DFT results

Crystal; Symmetry; Case; Theory; Remark; Result
film of Pt on GaP (001); -; -; r2SCAN; -; interfacial energy γ -0.672 J m-2
SrF₂ (110) [Fm-3m] on top of CuGaSe₂ (101) [I-42d], fit 2; -; -; r2SCAN+rVV10 with HSE06 band edges; -; "valence-band edge of SrF₂ above that of CuGaSe₂ -4.50 eV; conduction-band edge of SrF₂ above that of CuGaSe₂ 3.20 eV"
Ge (110) [Fd-3m] on La₂TiO₅ (001) [Pnma]; -; -; r2SCAN+rVV10; -; "work of separation W_sep 1.39 J m-2; minimum atom–atom distance between film and substrate 1.91 Å; potential step due to the interface dipole 1.97 eV"
Al₂Si₈C₉O; Cm, #8; -; r2SCAN+rVV10; -; bulk elastic modulus 214 GPa
In (101) [I4/mmm] on CuAlO₂ (11-20) [R-3m], fit 3; -; -; r2SCAN+rVV10; -; "minimum atom–atom distance between film and substrate 2.44 Å; potential step due to the interface dipole 0.325 eV"
Be₃Ru₄Si; P4/mmm, #123; (210) slab; r2SCAN; -; surface energy γ 2.6 J m-2
HfRu (110) [Pm-3m] on BN (110) [F-43m]; -; -; r2SCAN+rVV10; this method failed a lab check: work of separation; work of separation W_sep 3.06 J m-2
Cmcm V2B3(010) on P63mc AlN(10-10); -; -; r2SCAN+rVV10; this method failed a lab check: work of separation; work of separation W_sep 2.79 J m-2
F-43m AlP(110) on Pm-3m LaAlO3(110); -; -; r2SCAN+rVV10 with HSE06 band edges; -; "valence-band edge of AlP above that of LaAlO₃ 3.23 eV; conduction-band edge of AlP above that of LaAlO₃ 0.629 eV"
HfO₂ (001) [P4₂/nmc] on top of HfZrO₄ (001) [P-1] [baddeleyite (001)]; -; -; r2SCAN+rVV10 with HSE06 band edges; -; "valence-band edge of HfO₂ above that of HfZrO₄ -0.457 eV; conduction-band edge of HfO₂ above that of HfZrO₄ 0.479 eV"
NbGe₂ (10-10) [P6₂22] on Ge (110) [Fd-3m]; -; -; r2SCAN+rVV10; -; "minimum atom–atom distance between film and substrate 2.43 Å; potential step due to the interface dipole -0.839 eV"
PbClF (001) [P4/nmm] on top of Ba₅Nb₄O₁₅ (0001) [P-3m1]; -; -; r2SCAN+rVV10 with HSE06 band edges; -; "valence-band edge of PbClF above that of Ba₅Nb₄O₁₅ -1.81 eV; conduction-band edge of PbClF above that of Ba₅Nb₄O₁₅ -1.63 eV"